Calculated properties

When the etch step (*O)SiF3 + HF(g) → *OH + SiF4(g) (HF breaking the last Si-O back bond; once the site has reacted with 2 HF) on a-SiO2, surface OH number density = 4.1 per nm² (bonded neighbors of one Si in the initial state: F (1.57 Å), F (1.57 Å), F (1.57 Å), O (1.59 Å), lateral cell area 1.45 nm²) is calculated with ωB97M-V//r2SCAN+rVV10 (remark: r2SCAN+rVV10 missed its lab check on barriers; one patch of a glass that a learned potential made; one site of one small amorphous model; the surface is metastable, as it has a lower form), the reaction barrier with respect to the adsorbed reactant is 1.43 eV, the transition-state energy vs. reactants at infinite separation is 0.72 eV and the activation energy of the reverse reaction, measured from the adsorbed products is 1.03 eV.
When the reaction GeH4(g) → GeH3* + H* (dissociative adsorption) at the two atoms of one dimer (bare Si and bare Si) on clean Si(001)-2×1 treated in a periodic cell of four dimers (slab model with a 1.18 nm² lateral cell) is calculated with RPBE//r2SCAN+rVV10 (remark: r2SCAN+rVV10 missed its lab check on barriers), the activation energy with respect to the adsorbed reactant is 0.21 eV, the saddle-point energy relative to the separated reactants is 0.30 eV, the energy barrier of the reverse step is 2.08 eV and the ΔE‡_overall, largest rise from any state to a subsequent one is 0.30 eV.